Calculated properties

Formula & Space group & Case & Functional & Result \\
\hline
Al7P5As2 & R3m & - & PBEsol & elastic constant C13 44.26 GPa; elastic constant C33 158.8 GPa; elastic constant C44 38.53 GPa; Poisson's ratio (Hill average) 0.274; Vickers hardness (empirical estimate) 6.618 GPa; longitudinal speed of sound in a polycrystal 7.128 km/s \\
Zn2Si & Fm-3m & - & PET-OMat-S (machine-learned potential) & shear modulus (Hill average) 15.76 GPa; Young's modulus (Hill average) 43.95 GPa; elastic constant C11 84.18 GPa; elastic constant C12 61.52 GPa; elastic constant C44 19.66 GPa; Poisson's ratio (Hill average) 0.394 \\
Ti3ReNi2 & P4/mmm & -3% uniaxial strain along [100] & r2SCAN & lattice constant c 8.897 Å; density 8.947 g/cm³; mean distance to the nearest neighbour 2.606 Å; shortest distance from Ni to its first shell of neighbours 2.580 Å; longest distance from Ni to its first shell of neighbours 3.112 Å; mean transverse strain 1.058 % \\
Zn2LaAs2 & P-3m1 & - & HSE12 & volume 22.1 Å³ per atom \\